According to r²SCAN, a neutral Ag-on-Zr antisite (site 2 of 5) in Zr12AgAl3 (P4/mmm) (32-atom cell) has a mean outward relaxation of the nearest neighbours around the defect of -0.034 angstrom and a largest host-atom relaxation distance of 0.118 angstrom.